PET-OMAD-S (machine-learned potential) predicts that monoclinic SnSi6Ge7 (C2) (-0.5% biaxial strain in the (100) plane) has an average volume per atom of 22.0 Å³ per atom.